Computed values

Crystal & Case & Method & Remark & System potential energy measured from that of the unperturbed target and the free projectile [eV] \\
\hline
α-cristobalite SiO$_{2}$(101) at a coverage of 4.9 F/nm² & one impact of a neutral 50 eV Ar atom, 0° incidence, line of flight 0.67 Å from F located 0.9 Å above the top and 1.21 Å from Si located 0.6 Å under the top, surface temperature 0 K, at the frame of greatest force on the projectile & r²SCAN & not checked against measurements; one trajectory, not a mean & 16.09 \\
bare monoclinic HfO2(-111) & one impact of a neutral 25 eV N atom, incident along the normal, on a line that passes 0.80 Å from O 1.2 Å below the top and 1.59 Å from Hf 1.2 Å below the top, slab at 0 K, at the moment of the greatest force on the projectile & r²SCAN+rVV10 on r²SCAN geometries & not checked against measurements; one trajectory, not a mean & 9.06 \\